| Formula | Case | Method | Remark | Segregation energy relative to the equivalent site in bulk CuAl2 (negative if bound), most stable site [eV] |
|---|---|---|---|---|
| interstitial nitrogen in the (112)[1-10] symmetrical tilt boundary of θ-phase CuAl2 | GB solute coverage = 1.21 atoms nm⁻² | PBEsol | not checked against measurements; may include another fault beside the boundary; a lower structure may exist | -0.13 |